crystal & case & method & remark & change in adsorption energy from the clean surface (positive if weaker) [eV] \\
\hline
SiH3Cl* on TaSi2(10-12) (Si-terminated) with 7.9 Br per nm² pre-adsorbed & 1.53 nm² cell & optB88-vdW//rev-vdW-DF2 & the same calculation in rev-vdW-DF2 missed its lab check on clean surfaces; the surface itself rearranges; an adsorbed state may be short-lived; it may split as it lands; the layer has a lower arrangement that the search missed; may include a further rebuilding of the surface; it binds differently on the clean surface & 0.46 \\
CH3 adsorbed on Ru(0001) precovered with hexafluoroacetylacetonate at 1.3 per nm² & 1.59 nm² cell, hfac: hexafluoroacetylacetonate & rev-vdW-DF2 & this method missed its lab check on clean surfaces; the clean surface's cell may differ in width & -0.07 \\
BH2 adsorbed on Ir(211) precovered with 12.8 F per nm² & 1.09 nm² cell & optB88-vdW//rev-vdW-DF2 & the same calculation in rev-vdW-DF2 missed its lab check on clean surfaces; a bond is so stretched that an adsorbate may be little more than its pieces; the layer rearranges into a higher form than its reference, and a lower one may exist; an adsorbed state may be short-lived & 0.59 \\
SiH2Cl adsorbed on Si-terminated CoSi2(111) precovered with 3.4 (EtCp) per nm² & 1.49 nm² cell & optB88-vdW//rev-vdW-DF2 & the same calculation in rev-vdW-DF2 missed its lab check on clean surfaces; the layer has a lower arrangement that the search missed; the clean surface's cell may differ in width & 0.68 \\
AlH(CH3)2 adsorbed on Al-terminated θ-CuAl2(001) precovered with 2.2 dimethylaminopropoxide groups per square nanometre & 1.83 nm² cell, dmap: 1-dimethylamino-2-propoxide & optB88-vdW//rev-vdW-DF2 & the same calculation in rev-vdW-DF2 missed its lab check on clean surfaces; the layer rearranges into a higher form than its reference, and a lower one may exist; the clean surface's cell may differ in width; it binds differently on the clean surface & 0.05 \\
atomic H coadsorbed with 1.2 preadsorbed C6H6 per nm² on Mo(321) & 1.67 nm² cell & r2SCAN+rVV10//rev-vdW-DF2 & the same calculation in rev-vdW-DF2 missed its lab check on clean surfaces; the clean surface's cell may differ in width & -0.04 \\
NH2 adsorbed on the Rh(211) surface with 1.7 preadsorbed Cp ligands per nm² & 1.78 nm² cell & r2SCAN+rVV10//rev-vdW-DF2 & the same calculation in rev-vdW-DF2 missed its lab check on clean surfaces; the search may have missed a lower arrangement of the layer; the slab's lower magnetic state isn't used; the clean surface's cell may differ in width & 0.08 \\
HI* on Mo3Si(110) (Si-terminated) with 5.9 I per nm² pre-adsorbed & 1.35 nm² cell & r2SCAN+rVV10//rev-vdW-DF2 & the same calculation in rev-vdW-DF2 missed its lab check on clean surfaces; an adsorbed state may be short-lived; it binds differently on the clean surface & 0.33 \\
adsorbed SiH3SiH2SiH2 on iPr-amd-precovered (1.3 nm⁻²) Co/Si-terminated CoSi(100) & 1.56 nm² cell, iPr-amd: N,N'-diisopropylacetamidinate & optB88-vdW//rev-vdW-DF2 & the same calculation in rev-vdW-DF2 missed its lab check on clean surfaces; an adsorbate has partly split; an adsorbed state may be short-lived; the clean surface was searched harder than the layer; the clean surface's cell may differ in width & 0.51 \\
adsorbed Al(CH3)3 on Al3Sc(111) (mixed Al/Sc termination, CH3 precoverage 8.6 nm⁻²) & 1.16 nm² cell & rev-vdW-DF2 & this method missed its lab check on clean surfaces; it binds differently on the clean surface & 0.46 \\
SiH3Cl adsorbed on Si-terminated MnP-type RhSi(011) (axes b < a < c) precovered with 15.2 F per nm² & 1.58 nm² cell & rev-vdW-DF2 & this method missed its lab check on clean surfaces; the surface itself rearranges; the layer rearranges into a lower form than its reference; an adsorbed state may be short-lived; the layer has a lower arrangement that the search missed; may include a further rebuilding of the surface; the layer is metastable; the clean surface was searched harder than the layer; it binds differently on the clean surface & 0.35 \\
SiH3Cl adsorbed on the Si-terminated NbSi2(10-12) surface precovered with 13.7 Si atoms/nm² & 1.53 nm² cell & optB88-vdW//rev-vdW-DF2 & the same calculation in rev-vdW-DF2 missed its lab check on clean surfaces; an adsorbed state may be short-lived; the layer has a lower arrangement that the search missed; it binds differently on the clean surface & 0.37 \\
SiH3Cl on the Si-terminated tetragonal WSi2(112) surface at an initial O coverage of 12.9 atoms/nm² & 1.24 nm² cell & rev-vdW-DF2 & this method missed its lab check on clean surfaces; the surface itself rearranges; it may split as it lands; may include a further rebuilding of the surface; it binds differently on the clean surface & -0.15 \\
adsorbed AlI3 on iPr-amd-precovered (1.2 nm⁻²) Al/Ni-terminated NiAl(110) & 1.64 nm² cell, iPr-amd: N,N'-diisopropylacetamidinate & r2SCAN+rVV10//rev-vdW-DF2 & the same calculation in rev-vdW-DF2 missed its lab check on clean surfaces; a bond is so stretched that an adsorbate may be little more than its pieces; an adsorbed state may be short-lived; it may split as it lands; the clean surface's cell may differ in width & -0.07 \\
SiHCl3 adsorbed on Si-terminated C54-TiSi2(111) precovered with 3.9 (Cp) per nm² & 1.82 nm² cell & RPBE//rev-vdW-DF2 & the same calculation in rev-vdW-DF2 missed its lab check on clean surfaces; a pose with a barely broken bond is lower; an adsorbed state may be short-lived; the layer has a lower arrangement that the search missed; the clean surface's cell may differ in width & 0.05 \\
H2 on Al/Rh-terminated RhAl(110) with 13.8 preadsorbed H atoms/nm² & 1.01 nm² cell & optB88-vdW//rev-vdW-DF2 & the same calculation in rev-vdW-DF2 missed its lab check on clean surfaces; it may split as it lands; it binds differently on the clean surface & 0.34 \\
Al(CH3)3 adsorbed on Al-terminated RuAl(100) carrying 2.5 preadsorbed C2H5C5H4 per nm² & 1.61 nm² cell & optB88-vdW//rev-vdW-DF2 & the same calculation in rev-vdW-DF2 missed its lab check on clean surfaces; the clean surface's cell may differ in width; it binds differently on the clean surface & 0.60 \\
H2/IrAl(110) adsorption system (Al/Ir-terminated, 3.9 Al/nm² preadsorbed) & 1.02 nm² cell & r2SCAN+rVV10//rev-vdW-DF2 & the same calculation in rev-vdW-DF2 missed its lab check on clean surfaces; it may split as it lands & -0.02 \\
Al(CH3)3 on Al/Co-terminated CoAl(110) with 6.6 preadsorbed Cl atoms/nm² & 0.91 nm² cell & optB88-vdW//rev-vdW-DF2 & the same calculation in rev-vdW-DF2 missed its lab check on clean surfaces; an adsorbed state may be short-lived; it may split as it lands; it binds differently on the clean surface & 0.59 \\
SiI2 on nickel-terminated δ-Ni2Si(100) (axes b < a < c) with a pre-existing silicon coverage of 13.4 atoms per nm² & 1.05 nm² cell & RPBE//rev-vdW-DF2 & the same calculation in rev-vdW-DF2 missed its lab check on clean surfaces; the surface itself rearranges; a bond is so stretched that an adsorbate may be little more than its pieces; the clean surface was searched harder than the layer & 0.98 \\